Simulation summary

formula  system  theory  remark  E_th (thermochemical, 0 K) [eV]
gas-phase dissociative electron attachment e⁻ + SiH3CH2SiH2Me → SiH3CHSiH2CH3⁻ + H  parent molecule: 1,3-disilabutane  CCSD(T)//ωB97X-D3(BJ)  not checked against measurements  2.37
electron-induced heterolytic cleavage MoHCl → MoH⁺ + Cl⁻ in the gas phase  -  CCSD(T)//ωB97X-D3(BJ)  not checked against measurements  7.98
the gas-phase dissociative ionization e⁻ + HfCp(OMe)3 → HfCp(OMe)2⁺ + OCH3 + 2 e⁻  -  PBE0-D3(BJ)//ωB97X-D3(BJ)  not checked against measurements  10.29
gas-phase dissociative attachment (e + B(NH3) → NH3 + B⁻)  -  B2GP-PLYP-D3(BJ)//ωB97X-D3(BJ)  not checked against measurements; the neutral has a lower form  0.29
the gas-phase dissociative ionization e⁻ + BMe3(NH3) → BMe3⁺ + NH3 + 2 e⁻  -  ωB97M-V//ωB97X-D3(BJ)  not checked against measurements  10.30
the gas-phase ion-pair formation e⁻ + LuH2 → LuH⁺ + H⁻ + e⁻  -  B2GP-PLYP-D3(BJ)//ωB97X-D3(BJ)  not checked against measurements  8.26
gas-phase dissociative ionization e⁻ + AcOtBu → (CH3)3COC(O)CH2 + H⁺ + 2 e⁻  parent molecule: tert-butyl acetate  PBE0-D3(BJ)//ωB97X-D3(BJ)  -  17.68
gas-phase reaction e + Ga(OH2) → H2O⁺ + Ga + 2e  -  CCSD(T)//ωB97X-D3(BJ)  not checked against measurements  12.70